DFT results

| Formula | Symmetry | Case | Method | Result |
|---|---|---|---|---|
| Ag5PdAl | P1 | - | r2SCAN meta-GGA | enthalpy of formation -0.11 eV atom⁻¹ |
| CoNi<sub>3</sub> | R-3m | (11-20) surface, 6.1 Å thick film | r2SCAN meta-GGA | density of states N(E) averaged over approximately E<sub>F</sub> ± 0.2 eV 1.024 states/eV per atom; spin polarization near the Fermi level -75.95 %; maximum local spin moment 2.126 μB |